We ran r2SCAN+rVV10 on the reaction [C4H7O]* + Mo(NtBu)2(NMe2)2 → NMe2* + [C4H7O]Mo(NtBu)2(NMe2)* (Mo(NtBu)2(NMe2)2 = bis(tert-butylimido)bis(dimethylamido)molybdenum) at a full inhibitor layer of butanal (bound by butanal → C4H7O* + ½ H2; 4.0 per nm²), less one molecule per cell, on bare W(110) (1.48 nm² cell) (remark: an unconfirmed saddle; its electronic state is in doubt) and found that its Bader charge of the reacting W atom at the transition state is 0.63 e, its Bader charge of the reacting O atom at the transition state is -1.15 e, its Bader charge of the reacting Mo atom at the transition state is 1.91 e and its Bader charge of the reacting N atom at the transition state is -1.17 e.